Calculated properties

r²SCAN gives an H on metal at an O vacancy holding one H (charge -1; with two electrons trapped on metals) in amorphous indium zinc oxide with an atomic In:Zn ratio of 1:2 (remark: such values missed their lab check, which had only other elements; a learned potential made the glass; most sites may ionize in a larger cell; some sites include a lasting rearrangement of the glass; most sites are probably less stable than at charge +1) a size of the quadrupole coupling C_Q of ²H, mean over the 10 sites where it's bonded to 2 Zn of 0.057 MHz.

HSE06 on r2SCAN geometries gives a hydroxyl's H at interstitial H (charge +1) in amorphous indium gallium oxide with an atomic In:Ga ratio of 1:5 (remark: such values missed their lab check, which had only other elements; a learned potential made the glass; some sites include a lasting rearrangement of the glass) an arithmetic mean of the ²H C_Q magnitudes at the 9 sites where the O carrying the H is bound to 1 In and 1 Ga of 0.208 MHz and an arithmetic mean of the ²H C_Q magnitudes at the 4 sites where the O carrying the H is bound to 1 In and 2 Ga of 0.213 MHz.

HSE06 on r2SCAN geometries predicts that a hydroxyl's H at an O vacancy holding two H (charge +2) in amorphous indium gallium oxide with an atomic In:Ga ratio of 1:2 (remark: such values missed their lab check, which had only other elements; a learned potential made the glass; some sites aren't minima in HSE06; some sites include a lasting rearrangement of the glass) has an unsigned quadrupolar coupling C_Q of the ²H nucleus, average of 8 sites of 0.247 MHz, a smallest ²H NMR quadrupolar coupling magnitude C_Q in a set of 8 sites of 0.190 MHz, a highest absolute value of C_Q(²H) across 8 sites of 0.285 MHz and a 1σ spread in the magnitude of C_Q(²H) across 8 sites of 0.034 MHz.

LAK on r2SCAN geometries predicts that an H on metal at interstitial H (charge -1) in amorphous InGaZnO_x (In/Ga/Zn molar ratio 3/1/1) (remark: such values missed their lab check, which had only other elements; a learned potential made the glass; some sites aren't minima in HSE06; some sites include a lasting rearrangement of the glass; most sites probably have a lower form) has an unsigned quadrupolar coupling C_Q of the ²H nucleus, average of 32 sites of 0.056 MHz, a smallest ²H NMR quadrupolar coupling magnitude C_Q in a set of 32 sites of 0.028 MHz, a highest absolute value of C_Q(²H) across 32 sites of 0.107 MHz, a 1σ spread in the magnitude of C_Q(²H) across 32 sites of 0.017 MHz, a size of the quadrupole coupling C_Q of ²H, mean over the 14 sites where it's bonded to 2 In of 0.047 MHz and a mean magnitude of the nuclear quadrupole coupling constant C_Q of ²H over the 4 sites bonded to 1 In and 1 Ga of 0.073 MHz.